DFT results

* CuLa3SiS7 in P63, point defect Cu_La, growth conditions giving the lowest defect formation energy: r²SCAN with HSE06 band edges (remark: further charges may be stable) formation energy for EF in the middle of the band gap 1.41 eV
* Zn2LaPN4 in I-42m, (100) surface plane, outermost layer 2 N, subsurface LaZn2P, from the bulk band edges: HSE ionization energy 6.4 eV
* bixbyite In2O3 in Ia-3, Ga on In's site next to Zn on In's site: HSE (remark: the host may rearrange around Ga_In–Zn_In(+1); the host may rearrange around Zn_In(+1)) association energy for Ga_In^0 + Zn_In^+ ⇌ (Ga_In–Zn_In)^+ (energy cost of separating the pair) 0.11 eV
* rutile TiO2 in P42/mnm, interstitial Ti, in the growth that favours it most: r²SCAN with HSE06 band edges (remark: further charges may be stable) formation energy for EF in the middle of the band gap -3.43 eV
* pucherite (bismuth vanadate), point defect Cl_O, on the 8d position, fractional coordinates 0.15, 0.31, 0.04: r²SCAN with HSE06 band edges emission linewidth at room temperature for hole capture by the 0 charge state 0.62 eV
* intermetallic CrAu4 in I4/m, neutral point defect V_Cr, Cr-rich limit: r²SCAN unrelaxed defect formation energy 0.89 eV, change in net magnetisation 4.2 μB
* manganese platinum fluoride MnPtF6 in R-3, (0001) surface plane, outermost layer a half-occupied layer of Mn, subsurface 3 F: r²SCAN+U atom-projected moment m of the Mn atoms closest to the surface 4.15 μB
* Dy2O3 in P-3m1, interstitial H: r²SCAN with HSE06 band edges (remark: 4f levels left out) trap level Et − Ev (+/−) 3.35 eV, trap depth Ec − Et (+/−) 2.40 eV